Computed values

Compound, Symmetry, System, experimental value, Method, Remark, Electron work function [eV]
Y2IrGe, -, "(010) film, about 8 Å thick (on the ordered crystal's own axes), with Ni for the outermost Ir", -, GGA-PBEsol, -, 3.5
(001) AlGa2Sr surface, Pnma, 11.4 Å film, -, r2SCAN meta-GGA, -, 3.5
(100) AgPd2Sc2 surface, P4/mbm, 3.7 Å film, -, HISS, -, 3.9
LaFeCN, P4/nmm, "(100) surface, 9.0 Å film", -, HSE06 hybrid DFT, -, 2.7
ReWSSe3, Pmn21, "sheet, 1 layer", -, HSE06+D3(BJ), "doubtful: the cells may differ in a second way, such as a distortion that only some of them made, so their differences needn't come from the stated change", 4.4
(110) Al5CoIr4 surface, P4/mmm, 6.3 Å film, -, BEEF-vdW, -, 5.2
(100) InAg2BaSe4 surface, I-42m, 3.6 Å film, -, r²SCAN+D3(BJ)-ATM+SOC, -, 6.0
(010) NiTaGe surface, Pnma, 5.6 Å film, -, DFT-LDA, -, 4.8
(100) Al3IrLa surface, I4mm, 6.4 Å film, -, r²SCAN+D3(BJ), -, 3.8
Pt6Ni5Si, Cmmm, "(010) surface, 5.8 Å film", -, GGA-PBEsol, -, 5.4
(101) In4AuRh surface, P4/mmm, 11.1 Å film, -, BLYP, -, 3.5
Zr6Ru5Pd, Immm, "(001) surface, 6.9 Å film", -, vdW-DF3-opt2, -, 4.5
(100) NiSrGeN surface, P4/nmm, 3.8 Å film, -, HSE06 hybrid DFT, doubtful, 2.6
(10-10) Ni2W surface, P6/mmm, 14.0 Å film, -, WC, -, 4.9
NbNi2Zn3, P4/mmm, "(101) surface, 10.9 Å film", -, DFT-LDA, -, 4.4
Al, P4132, "(001) surface, 10.4 Å film", "Al (fcc, Fm-3m): work function = 4.41 eV ((001) face)", mBEEF, -, 4.2
(110) Cu3Ni surface, P4/mmm, 5.3 Å film, -, mBEEF, -, 4.7
(101) OsRb2Cl4Br2 surface, I4/mmm, 11.6 Å film, -, DFT-LDA, -, 5.3
(10-10) SnIrSc surface, P-62m, 13.0 Å film, -, r²SCAN+D3(BJ), -, 4.1
Rh2Pd, I4/mmm, "(100) surface, 8.1 Å film", -, SOGGA, -, 4.7
Rh3Pt, P63/mmc, "(0001) surface, 8.8 Å film", -, r2SCAN meta-GGA, -, 5.4
(001) Bi4Hf5 surface, I4/m, 5.7 Å film, -, HSE06 hybrid DFT, -, 4.3
(110) AlCuIrNb surface, F-43m, 6.5 Å film, -, DFT-LDA, -, 4.6
(100) Co2RhHf3 surface, Cmmm, 4.5 Å film, -, optPBE-vdW, -, 3.9
AgAu5Sc6, -, "(010) film, about 7 Å thick ({110} on the underlying cubic axes)", -, HSE06 hybrid DFT, -, 3.6
AgAuSc, -, "(110) film, about 7 Å thick, with Cd for the outermost Ag", -, GGA-PBEsol, -, 4.3
Ra2YMoO6, Fm-3m, "(110) surface, 8.9 Å film", -, HSE06 hybrid DFT, -, 2.8
(100) Co2CaSiP surface, I4mm, 7.6 Å film, -, r²SCAN+rVV10, -, 4.2
PdCa3Ba, -, "(10-10) film, about 14 Å thick (on the ordered crystal's own axes), with La for the outermost Ba", -, GGA-PBEsol, -, 2.9
(11-20) ZnAgPdCa surface, R3m, 8.8 Å film, -, HSE06 hybrid DFT, -, 3.7
(010) CuGe2P3 surface, Imm2, 11.3 Å film, -, rev-vdW-DF2, -, 5.0
Co4Pt5Zn, P4/mmm, "(110) surface, 3.8 Å film", -, WC, -, 5.0